| Formula | Symmetry | System | Functional | Result |
|---|---|---|---|---|
| orthorhombic PdCo₃(100) surface | Imm2 | thickness t = 3.9 Å | PBE | net spin moment 1.51 μ_B/atom |
| monoclinic NbYO₄(001) surface | P2/c | thickness t = 5.3 Å | PBEsol | electron affinity 3.17 eV |